Simulation summary

Compound, Space group, Functional, Result
Y3Te2Se2, C2/m, PBEsol, mean atomic volume 28.3 A^3/atom
CdSbSe2Cl, C2/m, r2SCAN, formation energy -0.69 eV/atom
Ac2SH4, R-3m, PBEsol, formation energy -1.06 eV/atom
PtAlNi, P3m1, r2SCAN, formation energy -0.39 eV/atom